Compound	System	Method	Remark	Thermodynamic transition level ε(+2/+1) relative to the valence band maximum of amorphous ZrO₂ [eV]
V_O + 2 F near the a-ZrO₂/a-Al₂O₃ interface	0.1 angstroms inside the Al₂O₃ (amorphous) from interface 1	r²SCAN	one site in one model; one charge is only metastable; the glass itself may hold the carrier; a nearby site is lower; a lower state of another sort isn't counted; includes a wider rearrangement of the stack; involves a charge at which the stack's own anions bond to each other; its depth differs with its charge; the same calculation in HSE06 missed its lab check	-0.01